First-principles data

Compound  Symmetry  Method  Remark  Result
Be2GeSiN4  I-4  G₀W₀@r2SCAN (with r2SCAN's spin-orbit coupling added)  -  minimum vertical band gap from one-shot GW with spin-orbit coupling 5.50 eV; theoretical direct QP gap minus fundamental QP gap (G_0W_0, SOC included) 0.11 eV
Cd2NbSbO7  Imma  HSE06 hybrid DFT  -  theoretical minimum direct energy gap 3.37 eV
Cs4MgS3  P-1  r2SCAN meta-GGA  -  electronic dielectric permittivity ε_el (r2SCAN meta-GGA) 3.74
beryllium zinc phosphide Be₂ZnP₆  #2  r2SCAN meta-GGA  -  modulus of rigidity 63 GPa; Young's modulus E 152 GPa
niobium gallium germanide Nb₅GaGe₃  #193  r2SCAN meta-GGA  -  heat of formation -0.48 eV atom⁻¹
SnGe₂As₄  #82  r2SCAN+rVV10  -  crystallographic density D_x 5.42 g/cm³; decomposition energy (negative if stable) 47 meV/atom; cohesive energy (E_coh) 3.43 eV atom⁻¹
LiZr₄O₄N₂  #10  r2SCAN meta-GGA  -  crystallographic density D_x 5.66 g/cm³; decomposition energy (negative if stable) 153 meV/atom; cohesive energy (E_coh) 6.76 eV atom⁻¹; DOS at the Fermi level 0.22 per eV per atom
protactinium technetium boride PaTc₃B₂  #191  r2SCAN meta-GGA  -  heat of formation -0.37 eV atom⁻¹
sodium palladium titanium oxide Na₂PdTiO₄  #139  r2SCAN+U  the magnetic order is undecided  net magnetic moment μ 0.03 μB per atom
KZr₂O₂N  #160  r2SCAN meta-GGA  -  crystallographic density D_x 5.50 g/cm³; decomposition energy (negative if stable) 54 meV/atom; cohesive energy (E_coh) 6.25 eV atom⁻¹; DOS at the Fermi level 0.12 per eV per atom
double perovskite barium magnesium tungstate  -  r2SCAN+U, scaled to measurement  -  Mn²⁺ luminescence energy from r2SCAN+U 1.66 eV
Ge(SeO₃)(TeO₃)  #198  r2SCAN+rVV10  -  bulk modulus 60 GPa